DFT results

Calculations on the neutral V_Au defect in YAuO2 (yttrium gold oxide) (space group R-3m) (28 atoms per supercell, pure elements as reference) with DFT-PBEsol yield a formation energy of 1.25 eV.

Calculations on the neutral Ca_i defect in Ca2Ir3O8 (calcium iridium oxide) (space group R-3m) (26 atoms per supercell, pure elements as reference) with DFT-PBEsol yield a formation energy of -2.45 eV.

With optB88-vdW, we obtain for a neutral Si vacancy (site 4 of 9) in Sn2Ge5Si9 (space group P1) (32-atom cell, from the pure elements) (remark: doubtful: it includes the strain energy of another functional's geometry) a formation energy of 0.98 eV.

Calculations on a neutral Ba-on-Sr antisite in Ba2SrZn2Ga2 (space group R-3m) (28-atom cell, from the pure elements) with DFT-r2SCAN yield a formation energy of 0.23 eV.